First-principles data

formula, system, functional, remark, result
monoclinic HfO2(001) on amorphous SiO2, Hf atom (bonded to 6 O at 2.01 to 2.23 Å; 2.2 Å from the defect's centre; 4.0 Å into the monoclinic HfO2 from the interface) at an O vacancy (charge 0; 2.5 Å into the monoclinic HfO2 from the interface) in a stack, r2SCAN ΔSCF on HSE06 geometries, atoms' shifts narrowly missed their lab check; one small model of the interface; the frozen core made Hf's shifts 21% too large in test molecules, change in the same atom's Hf 4f binding energy on introducing the defect -0.62 eV
amorphous Al2O3 with an amorphous HfO2 overlayer, Hf atom (bonded to 6 O at 2.05 to 2.27 Å and 1 F at 2.12 Å; bonded to the added F; 1.5 Å into the amorphous HfO2 from the interface) at an O vacancy with added F (charge +1; 0.1 Å into the amorphous Al2O3 from the interface) in a stack, r2SCAN ΔSCF on HSE06 geometries, atoms' shifts narrowly missed their lab check; one small model of the interface; includes a wider rearrangement of the stack; atoms move off their sites; the frozen core made Hf's shifts 21% too large in test molecules, "Hf 4f core-electron binding energy shift (ΔCEBE), zeroed at the interior average of the amorphous HfO2 film without the defect 0.53 eV"